First-principles data

* rearranged fluorinated m-HfO₂(1̄11) with surface F, after HF adsorption to a coverage of 1.5 nm⁻², 1.31 nm² cell: r2SCAN+rVV10 (remark: a rebuilt layer, which a real surface needn't reach; from a provisional projection) ICOHP_avg of unbroken back bonds to F and O (pre-modification, surface Hf that bonds to 1 added F) -4.18 eV, mean ICOHP of the retained back-bonds between surface Hf bound to 1 newly introduced F and its F and O neighbours, following modification -4.03 eV
* fluorinated monoclinic ZrO2(001), with 7.5 bridging F per nm², after replacing 3.7 O per nm² by 2 F each, 1.07 nm² cell: r2SCAN+rVV10 (remark: from a provisional projection) ICOHP_avg of unbroken back bonds to F and O (pre-modification, surface Zr that bonds to 1 added F) -3.58 eV, mean ICOHP of the retained back-bonds between surface Zr bound to 1 newly introduced F and its F and O neighbours, following modification -4.19 eV